DFT results

MgYAlSn2 in No. 156; r²SCAN; density of states within about 0.2 eV of the Fermi level: 0.155 states/eV per atom
Ca2Bi2O7 in No. 12; PBEsol; mean electron mass: 0.39 m_e
PbB2S3F2 in No. 157; r2SCAN+rVV10; theoretical band gap: 3.41 eV
ZrSn2 in Fddd; MACE-MPA-0 (machine-learned potential); energy of formation: -0.43 eV/atom
CaAu2AgZn2 in No. 164, under biaxial strain of -3% in the (0001) plane; HSE06 (remark: without LO-TO splitting); top optical phonon: 195 cm-1
BeZnGe2As4 in I-4, +0.5% uniaxial strain along [110]; PBEsol; volume: 21.0 Å³/atom
In2AlN3 in No. 119, under biaxial strain of +1.5% in the (001) plane, other dimensions fixed; M06-HF; theoretical band gap: 7.62 eV
AgSbS in No. 12, external pressure of 3 GPa; HSE06; volume: 22.9 Å³/atom
RbMoSeO6 in No. 149, uniaxially strained by +3% along [11-20]; PBEsol; volume: 15.9 Å³/atom
Eu2FeH6 in No. 225, under biaxial strain of -1% in the (001) plane; MACE-MPA-0 (machine-learned potential); volume: 10.4 Å³/atom
NiAlAs in No. 216, lattice parameters set to NiAlP values; PBEsol+DMFT; largest lasting moment of a d shell in the paramagnet: 0.020 μB; largest instantaneous moment of a d shell: 0.926 μB; mass enhancement of the quasiparticles: 1.068
CdHgS2 in I-42d; PBEsol; volume: 25.0 Å³/atom